First-principles data

- NaH2PO4·2H2O [P2_12_12_1]: r²SCAN effective mass of electrons 0.54 m₀
- Cs2PbUS4 [P2/m]: r²SCAN+rVV10 effective mass of electrons 5.10 m₀
- C14H26CdN2O12 [P-1]: r²SCAN+rVV10 effective mass of electrons 5.70 m₀
- Cu11Mg4O15 [Pm]: r²SCAN effective mass of electrons 13.00 m₀
- BiBr6CdCs [P312]: r²SCAN+rVV10 effective mass of electrons 1.40 m₀
- TlPd3O4 [Fm-3m]: r²SCAN effective mass of electrons 2.80 m₀
- TlSrTeBr [R3m]: r²SCAN+rVV10 effective mass of electrons 0.31 m₀
- antifluorite Be2C: r²SCAN effective mass of electrons 0.30 m₀
- Cd2F8NaSc [Cmmm]: r²SCAN effective mass of electrons 0.60 m₀
- Br6Na2Zr [P-31m]: r²SCAN+rVV10 effective mass of electrons 4.60 m₀
- Sr2BiSbS5 [Cmc21]: r²SCAN+rVV10 effective mass of electrons 0.39 m₀
- C17H14O6S [P-1]: r²SCAN+rVV10 effective mass of electrons 4.20 m₀
- C20H24F6N6O2Si [P-1]: r²SCAN+rVV10 effective mass of electrons 4.50 m₀
- K3NpS6Y2 [C2/m]: r²SCAN+rVV10 effective mass of electrons 0.61 m₀
- F4SnV [Cmmm]: r²SCAN+U effective mass of electrons 0.72 m₀
- CsO8S2Y [P-3]: r²SCAN effective mass of electrons 1.90 m₀
- Ag3AlGa2Se6 [I-4]: r²SCAN effective mass of electrons 0.14 m₀
- BiFrO2 [C2/c]: r²SCAN+rVV10 effective mass of electrons 0.87 m₀
- F6Na3Pb [R3]: r²SCAN effective mass of electrons 3.30 m₀
- CuNa5O2Se [P4/mmm]: r²SCAN effective mass of electrons 0.61 m₀
- Br2Cl2CuK2 [Cmmm]: r²SCAN+rVV10 effective mass of electrons 4.90 m₀
- Cs2S6Y2Zr [C2/m]: r²SCAN+rVV10 effective mass of electrons 0.75 m₀
- NaSr3TaO6 [R-3c]: r²SCAN effective mass of electrons 1.20 m₀
- Cl6CuHRb2 [I4/mmm]: r²SCAN+rVV10 effective mass of electrons 1.40 m₀